DFT results

FeB-type hafnium monosilicide in No. 62 by r²SCAN+rVV10 => near-Fermi-level density of states (DOS, window half-width ≈ 0.2 eV) 0.205 states/eV per atom
Fe5Ga in No. 12, +2.4% uniaxial strain along [010], other dimensions held by LDA => near-Fermi-level density of states (DOS, window half-width ≈ 0.2 eV) 0.619 states/eV per atom, electron spin polarization in an energy window around E_F -1.85 %, maximum local spin moment 2.339 μ_B
Nb5Mo3 in P4/mmm, -2% biaxial strain in the (100) plane by r²SCAN => near-Fermi-level density of states (DOS, window half-width ≈ 0.2 eV) 0.732 states/eV per atom, total energy per atom referenced to zero strain 18.02 meV atom⁻¹, mean in-plane stress σ_∥ (positive = tensile) -8.505 GPa
D022 vanadium trialuminide in No. 139, +4.5% shear strain between [100] and [001] by PBEsol => near-Fermi-level density of states (DOS, window half-width ≈ 0.2 eV) 0.252 states/eV per atom, average electron speed at the Fermi level 2.001 10⁵ m/s, total energy per atom referenced to zero strain 9.780 meV atom⁻¹, shear stress τ 4.843 GPa